Computed values

Compound; Space group; Theory; Result
MgMn4O8; R-3m, #166; r²SCAN+U; "nearest neighbours (Mn–O) 1.90 Å; nearest neighbours (Mg–O) 2.05 Å"
Hg4InBr; P-1; r²SCAN; "quadrupole coupling size (Br) 54.9 MHz; highest NQR line (Br) 27.5 MHz"
RhZnZr; Cmcm, #63; r²SCAN; "interband ε2 (0.5 eV) 40; interband ε2 (0.75 eV) 32; interband ε2 (1 eV) 28; interband ε2 (1.25 eV) 23; interband ε2 (1.5 eV) 19; interband ε2 (2 eV) 14"
CaGa2I8; C2/m, #12; r²SCAN shifted to the HSE06 gap+SOC; "refractive index at 589 nm (along b) 2.05; refractive index at 589 nm (at 6° from c) 2.10; refractive index at 589 nm (nearly perpendicular to the bc plane) 2.12"
Al11CaPd; C2/m, #12; r²SCAN; "width of hyperbolic range 0.00 eV; mean interband ε2 from 800 to 2500 nm 83"
La5Pb3Sb; P6_3/mcm, #193; r²SCAN; "interband ε2 (0.5 eV) 31; interband ε2 (0.75 eV) 37; interband ε2 (1 eV) 24; interband ε2 (1.25 eV) 17; interband ε2 (1.5 eV) 17; interband ε2 (2 eV) 18"
La4PdRh3; Pmm2, #25; r²SCAN; "states at the Fermi level per eV per atom of its element (La 5d) 0.46; states at the Fermi level per eV per atom of its element (La 4f) 0.046; states at the Fermi level per eV per atom of its element (Rh 4d) 0.12; states at the Fermi level per eV per atom of its element (Pd 4d) 0.056"
Na2CdGe2S6; Cc; r²SCAN; "bulk over shear modulus 2.01; longitudinal sound speed 3.74 km/s; transverse sound speed 2.05 km/s; mean sound speed 2.28 km/s; Debye temperature 234 K; minimum lattice thermal conductivity 0.52 W/(m K)"
Ca2GePd6; C2/m, #12; r²SCAN; "absorption of a small sphere in water (400 to 700 nm) 21 μm²/μm³; absorption of a small sphere in water (700 to 1350 nm) 5.1 μm²/μm³"
Br6Cs2IrTl; Fm-3m, #225; HSE; "theoretical least direct gap 2.84 eV; theoretical band gap with spin-orbit coupling 2.34 eV; theoretical least direct gap with spin-orbit coupling 2.48 eV"
B2CLa; R-3m, #166; r²SCAN; "electrons per atom (filled shells, La 5d) 1.8; band centre from the Fermi level (filled shells, La 5d) -3.45 eV; electrons per atom (filled shells, La 4f) 0.2; band centre from the Fermi level (filled shells, La 4f) -1.83 eV; electrons per atom (filled shells, B 2p) 2.3; band centre from the Fermi level (filled shells, B 2p) -4.26 eV"
FrHTe; Amm2; r²SCAN+rVV10; "electron mass (along a) 0.094 m_e; electron mass (along c) 16 m_e; electron mass (along b) 17 m_e"